crystal, symmetry, functional, result
CsTl3Cl4, "Cmmm, No. 65", r2SCAN+rVV10, theoretical band gap E_g 3.10 eV
Y(SeO4)F, "C2/m, No. 12", HSE, theoretical band gap E_g 6.42 eV
CsLiAgCl3, Cmcm, r2SCAN+rVV10 shifted to the HSE06 gap, direct absorption edge (α = 1 μm⁻¹) 5.07 eV; theoretical energy difference ΔE (absorption onset minus band gap) 0.79 eV; direct absorption edge (α = 10 μm⁻¹) 6.20 eV; α_direct at λ = 589 nm 0.00 per μm; maximum theoretical PV efficiency for a 0.5-micrometer-thick absorber (direct absorption only) 0.0 %
PtSbS4, "C2/m, No. 12", r2SCAN+rVV10, interband part of Im ε(ω) at a photon energy of 3 eV 17; interband part of Im ε(ω) at a photon energy of 5 eV 9.7
SrNpZrO6, "P-31c, No. 163", r2SCAN+U, average volume of strontium atoms by Bader partitioning 18.1 Å^3; average volume of neptunium atoms by Bader partitioning 14.3 Å^3; average volume of zirconium atoms by Bader partitioning 10.4 Å^3; average volume of oxygen atoms by Bader partitioning 16.5 Å^3
MgIn2VO6, "P1, No. 1", r2SCAN+U shifted to the HSE06 gap, long-wavelength index of refraction 2.07; high-frequency dielectric constant ε_∞ 4.28; n(589 nm) 2.14; long-wavelength birefringence 0.125; birefringence at 589 nm 0.144; ν_d 17
Ba3CdRe2O9, P-3m1, r²SCAN, electron effective mass in the ab plane 1.4 m_e; m_e*[001] 3.3 m_e
C13H12Br2N4OPb, P-1, r2SCAN+rVV10 shifted to the HSE06 gap, long-wavelength index of refraction 1.93; high-frequency dielectric constant ε_∞ 3.74; n(589 nm) 2.02; long-wavelength birefringence 0.418; birefringence at 589 nm 0.514; ν_d 13